Formula; Method; Remark; Result
P-6m2 GaSe(0001) on P-3m1 ZrSe2(0001); r2SCAN+rVV10 with HSE06 band edges; -; "valence-band offset (GaSe minus ZrSe2) 0.37 eV; conduction-band offset (GaSe minus ZrSe2) 1.30 eV"
crystalline Hf3Ta/a-Al2O3 interface, with 7 interfacial O atoms per nm²; r²SCAN; "a learned potential made the glass; this method failed its lab check"; effective gate work function φm,eff 3.673 eV
P63/mmc Sm(0001) on R-3c GaF3(0001); r2SCAN+rVV10 with HSE06 band edges; "this method failed a lab check: a barrier's change between two metals on one substrate; 4f levels left out"; "Schottky barrier to the conduction band 0.41 eV; Schottky barrier to the valence band 7.36 eV"
K0.5Ag0.5NbO3/PbHf0.25Sn0.75O3 on KTaO3(001); a dielectric-dependent hybrid + spin-orbit coupling; -; "valence-band offset (K0.5Ag0.5NbO3 minus PbHf0.25Sn0.75O3) -0.218 eV; calculated band gap of K0.5Ag0.5NbO3 2.712 eV; calculated band gap of PbHf0.25Sn0.75O3 3.350 eV"